Computed values

## Cd₂SeTe (001)–CoSi₂ interface
r2SCAN with HSE06 band edges results
remark: this method failed a lab check: a barrier's change between two contacts on one III–V crystal; this method failed a lab check: a barrier's change between two nitrides or other such compounds on Si or Ge
Schottky barrier Φn: 0.54 eV
Schottky barrier Φp: 0.55 eV

## Y3Si5 on Si(001), with segregated Te
r2SCAN with HSE06 band edges results
remark: this method failed its lab check
Schottky barrier Φn: 0.77 eV
Schottky barrier Φp: 0.35 eV

## GaAs (110)–PdCu interface
r2SCAN with HSE06 band edges results
remark: this method failed its lab check
Schottky barrier Φn: 0.57 eV
Schottky barrier Φp: 0.66 eV

## CoSn2 on Ga2AsP(001)
r2SCAN with HSE06 band edges results
remark: this method failed its lab check
Schottky barrier Φn: 1.14 eV
Schottky barrier Φp: 0.67 eV

## CoSi₂(110)/Si(110), O interstitial at the interface, 2D concentration of 1.59×10¹⁴ atoms per cm²
HSE results
remark: this method puts another site lower; an idealized interface; the same calculation in r2SCAN failed its lab check
n-type Schottky barrier ΦBn: 0.44 eV
p-type SBH: 0.71 eV

## C2/m Sr2Ru3O10(110) on Fdd2 Ba3P4(100)
r2SCAN+rVV10 with HSE06 band edges results
remark: this method failed a lab check: a barrier's change between two metals on one substrate
Schottky barrier Φn: 0.73 eV
Schottky barrier Φp: 0.34 eV

## I41md NbAs(001) on Fd-3m ZnAl2O4(100)
r2SCAN+rVV10 with HSE06 band edges results
remark: this method failed a lab check: a barrier's change between two metals on one substrate
Schottky barrier Φn: 2.28 eV
Schottky barrier Φp: 3.76 eV

## LaRh (010)/cubic LaAlO₃ (110) Schottky contact
r2SCAN+rVV10 with HSE06 band edges results
remark: this method failed a lab check: a barrier's change between two metals on one substrate
Schottky barrier Φn: 0.65 eV
Schottky barrier Φp: 4.21 eV

## Nb (110) on top of antifluorite-type Li₂O (111)
r2SCAN+rVV10 with HSE06 band edges results
Schottky barrier Φn: 3.50 eV

## β-Ga₂O₃ (010)–LuB₂ interface
r2SCAN with HSE06 band edges results
remark: this method failed its lab check
Schottky barrier Φn: -0.03 eV
Schottky barrier Φp: 4.22 eV

## TiSi(010)/Si(110) contact with N dopant atoms on interfacial Si sites, 2D concentration of 1.59×10¹⁴ atoms per cm²
r²SCAN results
remark: another sort of site lies lower; a nearly equal site gives another shift; an idealized interface; this method failed its lab check
n-type Schottky barrier ΦBn: 0.66 eV
p-type SBH: 0.12 eV

## GaN (0001)–MoNi₃ interface
r2SCAN with HSE06 band edges results
remark: this method failed its lab check
Schottky barrier Φn: 0.81 eV
Schottky barrier Φp: 2.34 eV